When CaNi5Sn3 (Cmcm) is calculated with DFT-r2SCAN, the DOS at EF with SOC is 0.58 per eV per atom.

When rhombohedral LaNi2Pt (R-3m, rhombohedral) is calculated with DFT-r2SCAN, the DOS at EF with SOC is 0.82 per eV per atom and the cohesive energy including spin-orbit coupling is 5.09 eV atom⁻¹.

We ran r2SCAN+rVV10 on monoclinic SnNb4Se8 (C2/m, monoclinic) and found that its DOS at EF with SOC is 0.48 per eV per atom.

We ran DFT-r2SCAN on cubic Eu3Ir4Ge4 (I-43m, cubic) and found that its DOS at EF with SOC is 1.02 per eV per atom.